Computed values

Task: estimate the LDA result for tetragonal Ir$_{3}$Pt$_{2}$Al$_{5}$ (P4/mmm, No. 123) ((001)-plane biaxial strain: +2%) (remark: doubtful).
Answer: E$_{strain}$ 6.257 meV/atom

Task: estimate the PBEsol+D3(BJ) result for tetragonal SbGaO$_{2}$Se (P4mm, No. 99) ((001)-plane biaxial strain: +1.5%).
Answer: E$_{strain}$ 5.362 meV/atom and direction-averaged in-plane stress σ$_{ip}$ (positive for tension) 3.507 GPa